Crystal, Symmetry, Case, Functional, Remark, Result, observed
Cs2MnCdBr6, P-6m2, 2 + 2 superlattice, r2SCAN+rVV10, not the ground state, largest spin moment on one atom 4.591 μB, -
orthorhombic Ru₃Co₃Mo₄Nb₂, "Pmm2, orthorhombic", superlattice with a 2 + 2 repeat, PBEsol, doubtful, largest spin moment on one atom 0.445 μB, -
NdSeF, P4/nmm, -, PBEsol, -, largest spin moment on one atom 2.901 μB, -
tetragonal CoIr₂MgC, "P4/mmm, tetragonal", -, HSE06, doubtful, largest spin moment on one atom 1.877 μB, -
orthorhombic AuAgTi₂, "Pmm2, orthorhombic", superlattice with a 1 + 1 repeat, LDA, doubtful: the result may owe much to the strain of another method's geometry, largest spin moment on one atom 0.506 μB, -
Na2ZnFeF6, C2/m, 1 + 1 superlattice, r2SCAN, -, largest spin moment on one atom 3.604 μB, -
tetragonal UOTe, "P4/nmm, tetragonal", -, AM05+U, -, largest spin moment on one atom 2.273 μB, "ordered moment = 2.1 μB (for U, neutron diffraction)"
NpO2F2, -, "sheet, two layers, parallel, O over F", PBEsol+U+SOC, -, "largest spin moment on one atom 1.101 μB; largest orbital moment on one atom, in size 1.929 μB", -
KEuO2, R-3m, -, r2SCAN, -, largest spin moment on one atom 5.926 μB, -
monoclinic GdKSeS, "P2/m, monoclinic", -, LC-ωPBE, -, largest spin moment on one atom 6.991 μB, -
NaCuMnSe2, P3m1, -, SCAN, -, largest spin moment on one atom 4.276 μB, -
Rb2MnBr2Cl2, I4/mmm, 1 + 1 superlattice, DD-r2SCANH, not the ground state, largest spin moment on one atom 4.653 μB, -